DFT results

crystal & space group & system & method & remark & result \\
\hline
beta-gallium(III) selenide & - & calcium at the gallium position ($\mathrm{Ca_{Ga}}$) (site 2 of 2), substituted fraction x = 1/20 & DFT-HSE06 & - & ΔE$_{sub}$ -0.95 eV \\
WMn$_{4}$Ru & #216 & molybdenum at the tungsten position ($\mathrm{Mo_{W}}$), substituted fraction x = 1/4 & DFT-PBEsol & doubtful: the average over energy may be far from the value at the Fermi level itself, and can even change the other way & N(E) within ~0.4 eV of E$_{F}$ 1.279 states/eV per atom \\
CdTiTeO$_{6}$ & #149 & - & DFT-PBEsol & - & formation energy per atom -1.78 eV atom⁻¹ \\
Sc$_{3}$Zn$_{4}$Si$_{2}$ & #157 & gallium at the silicon position ($\mathrm{Ga_{Si}}$), substituted fraction x = 1/6 & rev-vdW-DF2 & - & N(E) within ~0.4 eV of E$_{F}$ 0.343 states/eV per atom \\